Simulation summary

crystal  space group  theory  result
CsMgH$_{2}$F  P4/mmm, tetragonal  SOGGA  harmonic average of the effective mass of holes over crystal directions 0.532 m_0; Voigt–Reuss–Hill shear modulus 34.64 GPa; E$_{VRH}$ 82.68 GPa; second-order elastic constant C$_{11}$ 68.45 GPa; second-order elastic constant C$_{12}$ 27.72 GPa
SnGeSi$_{2}$O$_{8}$  P2/m, monoclinic  LDA  harmonic average of the effective mass of holes over crystal directions 1.283 m_0
Li$_{3}$VSe$_{4}$  P$\bar{4}$3m, cubic  r2SCAN  harmonic average of the effective mass of holes over crystal directions 1.510 m_0
AlPS$_{4}$  I$\bar{4}$, tetragonal  LDA  harmonic average of the effective mass of holes over crystal directions 0.763 m_0; Voigt–Reuss–Hill shear modulus 19.35 GPa; E$_{VRH}$ 48.52 GPa; second-order elastic constant C$_{11}$ 56.49 GPa; second-order elastic constant C$_{12}$ 6.22 GPa